First-principles data

1. La$_3$LuO$_6$ [P3m1, #156]: PBE electron effective mass 1.71 m_e
2. MgTiO3 [P4mm]: PBE+U electron effective mass 0.54 m_e
3. ordered In$_{0.75}$Ga$_{0.25}$S [Pm, #6]: LDA electron effective mass 0.14 m_e
4. Li$_2$S$_4$SnSr [I$\bar{4}$2m, #121], +2.4% uniaxial strain along [100], other dimensions held: PBEsol electron effective mass 0.46 m_e
5. AlGaLa$_2$O$_6$ [R$\bar{3}$, #148]: WC electron effective mass 1.86 m_e
6. HfO$_6$Pb$_2$Ti [Pmm2, #25]: PBE (remark: doubtful) electron effective mass 1.18 m_e
7. AlGa$_2$O$_6$Sc [R3, #146]: PBE electron effective mass 0.37 m_e
8. Al$_2$GaInO$_6$ [Cm, #8], +4.5% biaxial strain in the (010) plane: PBE electron effective mass 0.28 m_e
9. Cu$_7$InO$_4$ [P2/m, #10]: PBE (remark: doubtful: the gap is so narrow that the bands may be inverted) electron effective mass 0.20 m_e
10. orthorhombic zinc germanium dinitride [Pna2$_1$, #33], -3% biaxial strain in the (001) plane: revPBE electron effective mass 0.20 m_e
11. As$_4$Cd$_2$KRbY$_2$ [Cm, #8], -1.5% biaxial strain in the (001) plane: PBE electron effective mass 0.34 m_e
12. C$_5$Si$_3$Ti$_2$ [R3m, #160], +1.5% biaxial strain in the (0001) plane: PBE (remark: doubtful) electron effective mass 0.97 m_e
13. Cu$_2$O$_2$Pb [C2/c, #15], -1.5% biaxial strain in the (010) plane: r2SCAN electron effective mass 0.41 m_e
14. K$_2$O$_6$SbTa [P4/mmm, #123], at 10 GPa: PBE electron effective mass 0.26 m_e
15. S$_7$SeSn$_3$Zr [P3m1, #156]: PBE+D3(BJ) electron effective mass 0.48 m_e
16. PbSnO2, sheet, +0.5% uniaxial strain in its plane, at right angles to a shortest lattice vector: LDA electron effective mass 1.10 m_e
17. Cl$_9$Tl$_5$ [R$\bar{3}$c, #167], at 6 GPa: r2SCAN electron effective mass 0.36 m_e
18. low cristobalite (silicon(IV) oxide), at 1.5 GPa: r2SCAN+rVV10 electron effective mass 0.49 m_e [experiment: SiO2 (amorphous): electron mass 0.5 m_e (film, tunnelling effective mass, thermally grown thin oxide, Fowler-Nordheim tunnelling)]
19. Na$_2$SiO$_3$ (disodium metasilicate) [Cmc2$_1$, #36], +2.4% biaxial strain in the (010) plane, other dimensions held: GLLB-SC electron effective mass 0.55 m_e
20. ordered Hf$_{0.25}$Zr$_{0.75}$O$_2$ [I$\bar{4}$2m, #121], -1.5% biaxial strain in the (110) plane: PBEsol electron effective mass 0.76 m_e
21. Ga$_4$SSe$_2$Te [P3m1, #156]: PBE+D3(BJ) electron effective mass 0.12 m_e
22. Cd2Zn3S4Se [R3m], at 1.5 GPa: WC electron effective mass 0.14 m_e
23. Zn4SSe2Te [Pmm2], -2% uniaxial strain along [100]: GLLB-SC electron effective mass 0.14 m_e
24. Zn2SnGeO6 [R3], +3% uniaxial strain along [0001]: PBEsol electron effective mass 0.19 m_e